Computed values

formula	symmetry	system	theory	remark	result
MgSnO2	I4mm	+1% (100) biaxial strain	HSE06+BSE	-	refractive index at λ = 589 nm from the Bethe–Salpeter equation 2.347
NaPt2S3	R-3m	-	GW (G₀W₀@HSE06)	-	computed direct gap Eg,dir 2.320 eV
GdAgGa2Al	I-4m2	-	DFT-PBEsol	-	transverse elastic wave velocity in the polycrystal 2.685 km/s; ΘD (elastic) 333.9 K
iron monoaluminide (FeAl)	Imma	ε_biax = +3% in the (001) plane, all other strains zero	WC	-	net magnetization 0.99 μB/atom
GaAl2N2P	P21	-	AM05	doubtful	mh* (harmonic average over directions) 0.506 mₑ
Na2MgSnSe4	I-4	at 0.5 GPa	rMGGAC	doubtful: the run may have ended in a false, metastable or unconverged electronic or spin state	computed band gap Eg 2.91 eV
Rb3WO3F3	R3	-	r²SCAN+D3(BJ)	-	electron effective mass 2.82 mₑ
Cu8Al	I4/mmm	-	DFT-HSE06	-	computed band gap Eg 0.00 eV